Calculations on As-site W in As2Se3 (C2/m, monoclinic) (4i Wyckoff site, 6 Se neighbours, mean distance 2.68 Å) with HSE06 hybrid DFT yield a nearest-neighbour W–As distance, charge state -4 of 2.37 Å and a W off-site displacement, q = -4 of 0.53 Å.